First-principles data

Crystal	Symmetry	Case	Method	Remark	Electron effective mass [m_e]	measured
tetragonal YInN2	I41/amd, No. 141	-	DFT-PBEsol	-	0.18	-
tetragonal SrPbTi2O6	I4mm, No. 107	-	DFT-PBE	doubtful	0.73	-
monoclinic Ag3VO4	C2/c, No. 15	-2.25% biaxial strain in the (001) plane	DFT (r2SCAN)	-	1.43	-
rhombohedral Mg3Al2O6	R3m, No. 160	-	r2SCAN+D4	-	0.37	-
trigonal Au2ScGaSe4	P-3m1, No. 164	-	r2SCAN+D3(BJ)	-	0.13	-
rhombohedral ordered Cd0.2Zn0.8S	R3m, No. 160	-	DFT-PBEsol	-	0.16	-
orthorhombic Ti3SiO8	Cmmm, No. 65	+3.6% shear strain between [010] and [100]	GFN1-xTB (tight binding)	doubtful	3.02	-
15R-SiC	R3m	+1% biaxial strain in the (0001) plane	BLYP+D3(BJ)	-	0.37	unstrained SiC (15R, R3m): electron mass = 1 m_e
high-temperature clinoenstatite (MgSiO3)	C2/c, No. 15	-	DFT-PBE	-	0.41	-
Ga5AlAs6	P3m1	-	DFT-PBEsol	-	0.04	-
BaCaOSe	P4/mmm	-	DFT (LDA)	-	0.39	-
orthorhombic CsPbBr3	Amm2, No. 38	+2.4% uniaxial strain along [010], other dimensions held	DFT-PBEsol	-	0.22	-
orthorhombic ordered Hf0.25Zr0.75O2	Amm2, No. 38	-	DFT-PBEsol	-	0.81	-
GeSi2	Imma	-	DFT (r2SCAN)	doubtful	0.33	-
SnSi4C5	P3m1	+3% uniaxial strain along [11-20]	GFN1-xTB (tight binding)	-	0.74	-
orthorhombic BeBrCl	Ima2, No. 46	+1% uniaxial strain along [001]	DFT (LDA)	-	0.32	-